Simulation summary

Within r2SCAN+U fit to orders, CrPdKF$_{6}$ (F-43m, no. 216) is found to have a magnon bandwidth by the fit to orders of 117 meV, a Curie-Weiss temperature by the fit to orders of 215 K and a spin-wave stiffness by the fit to orders of 91 meV Å².
Within r2SCAN+U fit to orders, Cr$_{2}$BiYO$_{8}$ (F222, no. 22) is found to have a magnon bandwidth by the fit to orders of 77 meV, a Curie-Weiss temperature by the fit to orders of 80 K and a spin-wave stiffness by the fit to orders of 159 meV Å².
Within r2SCAN+U fit to orders, nickel(II) oxalate (NiC$_{2}$O$_{4}$) (P2$_{1}$/c, no. 14) is found to have a magnon bandwidth by the fit to orders of 18 meV, a Curie-Weiss temperature by the fit to orders of -67 K, a magnon speed by the fit to orders of 10.5 km/s and a mean-field Néel temperature by the fit to orders of 69 K.
FeBa$_{2}$O$_{4}$ (Cmce, no. 64) was studied in r2SCAN+U fit to orders, where its magnon bandwidth by the fit to orders equals 114 meV and its Curie-Weiss temperature by the fit to orders equals 354 K.
Within r2SCAN+U fit to orders, chromium trifluoride (CrF$_{3}$) (R-3c, no. 167) is found to have a magnon bandwidth by the fit to orders of 6 meV, a Curie-Weiss temperature by the fit to orders of -24 K, a magnon speed by the fit to orders of 1.8 km/s and a mean-field Néel temperature by the fit to orders of 31 K. In experiments on it, the Curie-Weiss temperature is -124 K.
potassium tetrafluoroferrate(III) (KFeF$_{4}$) (Cmcm, no. 63) was studied in r2SCAN+U fit to orders, where its magnon bandwidth by the fit to orders equals 38 meV, its Curie-Weiss temperature by the fit to orders equals -381 K, its magnon speed by the fit to orders equals 17.3 km/s and its mean-field Néel temperature by the fit to orders equals 372 K. As measured, KFeF4 (phase not stated) has a Curie-Weiss temperature of -250 K (approximate value).
Within r2SCAN+U fit to orders, CrRbF$_{6}$ (R-3, no. 148) is found to have a magnon bandwidth by the fit to orders of 1 meV, a Curie-Weiss temperature by the fit to orders of 1 K and a spin-wave stiffness by the fit to orders of 2 meV Å².
monoclinic vanadium(IV) oxide (P2$_{1}$/c, no. 14) was studied in r2SCAN+U fit to orders, where its magnon bandwidth by the fit to orders equals 260 meV, its Curie-Weiss temperature by the fit to orders equals 295 K and its spin-wave stiffness by the fit to orders equals 278 meV Å². Measurements on VO2 (P21/c) find a Curie-Weiss temperature of -720 K.
Within r2SCAN+U+rVV10 fit to orders, CdCl2-type CoCl2 (R-3m) is found to have a magnon bandwidth by the fit to orders of 10 meV, a Curie-Weiss temperature by the fit to orders of 28 K and a magnon speed by the fit to orders of 0.5 km/s. As measured, CoCl2 (R-3m) has a Curie-Weiss temperature of 38.1 K (CdCl2 type, magnetic susceptibility).
Within r2SCAN+U fit to orders, CoLiF$_{4}$ (P2$_{1}$/c, no. 14) is found to have a magnon bandwidth by the fit to orders of 29 meV, a Curie-Weiss temperature by the fit to orders of -222 K, a magnon speed by the fit to orders of 12.0 km/s and a mean-field Néel temperature by the fit to orders of 220 K.
Within r2SCAN+U fit to orders, ZnNi2Co2O5 (R-3m) is found to have a magnon bandwidth by the fit to orders of 121 meV, a Curie-Weiss temperature by the fit to orders of -143 K and a magnon speed by the fit to orders of 16.0 km/s.